{"compound": "LaAl₂Ge₂", "space_group": "I4/mmm", "system": "(001) facet, same orientation, cut at a different position", "method": "DFT (PBE)", "surface energy [J/m2]": 0.78}
{"compound": "NaPaO₃", "space_group": "R3̄", "system": "(0001) facet", "method": "r2SCAN+rVV10", "surface energy [J/m2]": 0.37}
{"compound": "Ba₂BiSb₂", "space_group": "Immm", "system": "(110) facet", "method": "DFT (PBE)", "surface energy [J/m2]": 0.31}
{"compound": "Li2SrGe", "space_group": "Pmmn", "system": "(111) surface", "method": "DFT (PBE)", "surface energy [J/m2]": 0.61}
{"compound": "LaGa₂", "space_group": "P6/mmm", "system": "(0001) facet", "method": "DFT (PBE)", "surface energy [J/m2]": 1.21}
{"compound": "PtBeSi", "space_group": "Pnma", "system": "(010) facet", "method": "DFT (r2SCAN)", "surface energy [J/m2]": 0.97}
{"compound": "Th3Si", "space_group": "Pm-3m", "system": "(100) surface", "method": "DFT (PBE)", "surface energy [J/m2]": 0.98}
{"compound": "TlNO₂ (thallium(I) nitrite)", "space_group": "Amm2", "system": "(111) facet", "method": "r2SCAN+rVV10", "surface energy [J/m2]": 0.24}
{"compound": "Sc₂O₂S (scandium oxysulfide)", "space_group": "P6₃/mmc", "system": "(213̄0) facet", "method": "DFT (r2SCAN)", "surface energy [J/m2]": 1.14}
{"compound": "BaIrB₂", "space_group": "Amm2", "system": "(102) facet", "method": "DFT (r2SCAN)", "surface energy [J/m2]": 0.96}
{"compound": "ReP₂", "space_group": "Pnnm", "system": "(101) facet", "method": "DFT (r2SCAN)", "surface energy [J/m2]": 1.29}
{"compound": "NbSiAs2Te", "space_group": "P3m1", "system": "(0001) surface", "method": "r2SCAN+rVV10", "surface energy [J/m2]": 0.17}
{"compound": "ordered W₀.₂₅Mo₁.₇₅N₃", "space_group": "C2", "system": "(100) facet", "method": "DFT (r2SCAN)", "surface energy [J/m2]": 2.59}
{"compound": "HT-TiPtGe", "space_group": "Pnma", "system": "(101) surface", "method": "DFT (r2SCAN)", "surface energy [J/m2]": 1.81}
{"compound": "AuBe", "space_group": "Pm3̄m", "system": "(211) facet", "method": "DFT (r2SCAN)", "surface energy [J/m2]": 1.10}
{"compound": "Y2Fe", "space_group": "I4/mcm", "system": "(100) surface, no spin", "method": "DFT (PBE)", "surface energy [J/m2]": 0.73}
{"compound": "BaBeSe₂", "space_group": "C2/c", "system": "(010) facet", "method": "r2SCAN+rVV10", "surface energy [J/m2]": 0.39}
{"compound": "L12 LiAl₃", "system": "(110) facet", "method": "r2SCAN+rVV10", "surface energy [J/m2]": 1.07}
{"compound": "YBiO₄", "space_group": "C2/c", "system": "(110) facet", "method": "r2SCAN+rVV10", "remark": "may be polar", "surface energy [J/m2]": 1.42}
{"compound": "anti-NiAs-type rhodium monoboride", "system": "(101̄1) facet", "method": "DFT (r2SCAN)", "surface energy [J/m2]": 2.03}
{"compound": "La2P", "space_group": "Fm-3m", "system": "(331) surface", "method": "r2SCAN+rVV10", "surface energy [J/m2]": 1.06}
{"compound": "ThN2H2", "space_group": "P21/c", "system": "(11-1) surface", "method": "r2SCAN+rVV10", "surface energy [J/m2]": 0.75}
{"compound": "TcPt3B", "space_group": "P3m1", "system": "(10-10) surface", "method": "DFT (r2SCAN)", "surface energy [J/m2]": 1.89}
{"compound": "Na2PtO2", "space_group": "Immm", "system": "(011) surface", "method": "DFT (r2SCAN)", "surface energy [J/m2]": 0.60}